La2Pd3GaSn4 [P-4m2] by r2SCAN meta-GGA → CIE L* 78, redness (a*) 2, b* 4, C*ab 4
Ti3TcRh2 [P4/mmm] by r2SCAN meta-GGA → N(EF) 0.59 per eV per atom
SrZrWO6 [P-31c] by r2SCAN with spin–orbit coupling → valence-band spin splitting Δv 0.00 meV, α (VB spin splitting) 0.00 eV Å, conduction-band spin splitting 0.00 meV, conduction-band spin-splitting coefficient α 0.00 eV Å
Pd5Pt4Au [P4/mmm] by r2SCAN meta-GGA → net spin moment 0.2 μ_B/atom
Sr2PaScSb4 [P2/m] by r2SCAN+rVV10 → energy separation between the two highest valence bands 0.00 eV
HfAs2 [Pnma] by r2SCAN meta-GGA → mean interband ε″ (800–2500 nm) 28
BaAg2Sb2 [I4/mmm] by r2SCAN+rVV10 → formation energy per atom -0.6 eV atom⁻¹
Y4PdZn2Al [R-3m] by r2SCAN meta-GGA → mean Bader effective charge QB of Y 1.50 e, mean Bader effective charge QB of Pd -2.05 e, mean Bader effective charge QB of Zn -1.25 e, mean Bader effective charge QB of Al -1.44 e
TiNi2Cu [I4/mmm] by r2SCAN meta-GGA → orbital-resolved DOS at EF for Ti 3d (eV⁻¹ per Ti atom) 0.73, orbital-resolved DOS at EF for Ni 3d (eV⁻¹ per Ni atom) 0.23, orbital-resolved DOS at EF for Cu 3d (eV⁻¹ per Cu atom) 0.11
KHoCr2O8 [P-3m1] by r2SCAN shifted to the HSE06 gap → n(E ⊥ c) at 589 nm 1.98, n (E ∥ c, λ = 589 nm) 2.01
Rb5GdO4 [Pmmn] by HSE06 hybrid DFT → calculated minimum direct energy gap 3.04 eV
CuTaSe3 [Pnma] by r2SCAN meta-GGA → elastic shear modulus 24.6 GPa, elastic modulus (E) 62.3 GPa, Poisson's ratio 0.27, density ρ 7.12 g/cm^3, bulk modulus B 42.7 GPa, universal elastic anisotropy (AU) 0.82